## Au2GaSn2 (Cmc21)
r2SCAN+rVV10 results
formation energy: -0.10 eV per atom